Crystal, Symmetry, System, Theory, Remark, Result
product complex of the gas-phase ligand exchange SiH2Cl2 + Al(N(CH3)2)3 → SiHCl2N(CH3)2 + AlH(N(CH3)2)2, -, multiplicity = 1, ωB97X-D3(BJ), -, Al-H distance (bond that the reaction forms) 1.59 Å; Al-H Mayer bond order (bond that the reaction forms) 1.01
reaction Ta(N(CH3)2)3(NH)* → Ta(N(CH3)2)3* + NH* on N-terminated ε-TaN(10-11), -, -, harmonic transition-state theory on optB88-vdW//rev-vdW-DF2, the same calculation in rev-vdW-DF2 missed its lab check on barriers; the saddle has no imaginary mode on a rigid slab, "log10 of the forward rate constant in s⁻¹ (200 °C) 0.9; log10 of the forward rate constant in s⁻¹ (300 °C) 2.9; log10 of the forward rate constant in s⁻¹ (400 °C) 4.3; log10 of the backward rate constant in s⁻¹ (300 °C, per site at unit coverages) 2.6"
the reaction AlI* + H* → Al* + HI* on Al/Ni-terminated NiAl(110), -, -, rev-vdW-DF2, "this method missed its lab check; only an estimate, as no saddle converged", activation barrier from the separately adsorbed reactants 2.19 eV
(-111)-oriented monoclinic HfO2 after surface hydroxylation (2.3 × 10¹⁴ terminal and 2.3 × 10¹⁴ bridging OH groups/cm²), -, "surface O atom (bonded to Hf, and to Hf of the adsorbate; accepting an H bond from O; level with the adsorbate-free surface's top heavy atom) beside the adsorbed product of the step O-H* + Hf(OMe)4 → O-Hf(OMe)3* + MeOH, surface coverage 0.76 nm⁻²", r2SCAN on r2SCAN+rVV10 geometries, the product may have lower forms, "Bader charge of O (ground state) -1.25 e; Bader charge of O (with the core hole, counting its charge) -0.74 e"
reaction ScCp2Cl(g) + 2 [AlCl3]2(g) + 7 H2(g) → Al3Sc(s) + AlCl(g) + 2 CpH(g) + 12 HCl(g), -, -, rev-vdW-DF2, "this method missed its lab check, putting depositions too far uphill", electronic reaction energy 17.36 eV; reaction free energy with each gas at 1 bar (200 °C) 13.62 eV; reaction free energy with each gas at 1 bar (300 °C) 12.84 eV; reaction free energy with each gas at 1 bar (400 °C) 12.08 eV
gaseous Ir(C4H6)⁺, -, "singlet, cation of: (butadiene)iridium", ωB97X-D3(BJ), -, Hirshfeld charge on the Ir atom 0.53 e; Hirshfeld charge on the butadiene ligand 0.47 e
wz-Al0.75Sc0.25N with a cation-site La concentration of 8.33%, -, "zero stress, one Al32Sc12La4N48 special quasirandom structure (SQS)", r2SCAN+rVV10, -, volume per cation site 23.90 Å³; c/a ratio 1.547; mean internal parameter u 0.3932
amorphous InGaZnO_x (In/Ga/Zn molar ratio 1/2/1), -, "O atom (bonded to 1 In and 2 Zn; 2.78 Å from the defect) at an O vacancy (charge 0; the missing O was bonded to 1 Ga and 3 Zn; nearest metals Zn at 1.5 Å, Zn at 1.6 Å, Zn at 1.6 Å, Ga at 2.7 Å and In at 3.5 Å)", r2SCAN, not checked against measurements; a learned potential made the glass; with the core hole its sign may differ, initial-state O 1s binding-energy shift (relative to its element's mean in the defect-free film) -0.77 eV; initial-state O 1s binding-energy shift (relative to the same atom without the defect) -0.04 eV
rhodium (Rh), Fm-3m, "one fluorine atom captured by a single vacancy, F coordinated by 9 Rh, vacancy formation energy included, F from HF releasing H2", r2SCAN+rVV10 on rescaled r2SCAN geometries, not checked against measurements, solution energy (without zero-point energy) 3.80 eV; solution energy (with zero-point energy from r2SCAN) 3.71 eV
reaction Mo((CH3)3CN)2(N(CH3)2)2* + H* → Mo((CH3)3CN)2(N(CH3)2)* + HN(CH3)2* on Mo(110) precovered with 9.1 H per nm², -, simulation cell of 1.75 nm² in the surface plane, r2SCAN+rVV10//rev-vdW-DF2, "the same calculation in rev-vdW-DF2 missed its lab check on clean surfaces' barriers; the barrier may be too low, as DFT didn't follow the whole path; DFT didn't follow the whole path", activation barrier from the separately adsorbed reactants 1.52 eV
H2O* + Cl* → HCl* + OH* on IrAl(110) (Al/Ir termination), -, -, harmonic transition-state theory on RPBE//rev-vdW-DF2, "no saddle, and the path may rise further", "log10 of the forward rate constant in s⁻¹ (200 °C, per site at unit coverages) 2.3; log10 of the forward rate constant in s⁻¹ (300 °C, per site at unit coverages) 3.9; log10 of the forward rate constant in s⁻¹ (400 °C, per site at unit coverages) 5.0; log10 of the backward rate constant in s⁻¹ (300 °C, per site at unit coverages) 9.1"
gas-phase reaction Ru(acnac)2 → Ru(acnac) + acnac, -, acnac: 4-methylamino-3-penten-2-onato, a collision-limit estimate on ωB97M(2)//PBE0-D3(BJ), not checked against measurements, log10 of an upper bound on the high-pressure rate constant in s⁻¹ (200 °C) -28.0; log10 of an upper bound on the high-pressure rate constant in s⁻¹ (300 °C) -19.3; log10 of an upper bound on the high-pressure rate constant in s⁻¹ (400 °C) -13.2
"wurtzite AlN doped with Si (6.25% of cation sites), charge-compensated by cation vacancies (2.08% of cation sites)", -, "(0001) film, +1% biaxial strain, one Al44Si3N48 SQS", LDA, the same calculation in r2SCAN+rVV10 missed its lab check, electromechanical coupling kt² 10.7 %
β-silicon nitride, -, "interstitial lithium atom, μi = μi(pure element) for every species", HSE06, a lower state may be missing; not checked against measurements, formation energy with Fermi level in mid gap 0.01 eV; most stable charge with Fermi level in mid gap 1 e; formation energy with Fermi level at valence band top (charge +1) -2.87 eV
ferroelectric orthorhombic (Pca2_1) Hf0.25Zr0.75O2 with 4.69% uncompensated oxygen vacancies (per O site), -, "stress-free, single Zr24Hf8O61 special quasirandom structure, collective polarization reversal through the Pbcm intermediate with oxygen crossing the cation planes", r2SCAN, not checked against measurements, "switching barrier 126.6 meV per formula unit; energy of the reversed state relative to the start, with the dopants left in place 3.3 meV per formula unit; spontaneous polarization (half the charge switched along c) 65.5 μC/cm²"
delta-Pd2Al3, -, -, r2SCAN+SOC, not checked against measurements, ballistic conductance per area (across the (0001) plane) 0.423 ×10¹⁵ S/m²; ballistic conductance per area (across the (10-10) plane) 0.548 ×10¹⁵ S/m²; ballistic conductance per area (across the (11-20) plane) 0.541 ×10¹⁵ S/m²; ballistic conductance per area (across the (10-11) plane) 0.517 ×10¹⁵ S/m²; ballistic conductance per area (mean over all planes) 0.510 ×10¹⁵ S/m²